{"compound": "Zn3S2Se", "space_group": "C222, no. 21", "method": "PBE+D3(BJ)", "V/N [Å3/atom]": 18.5}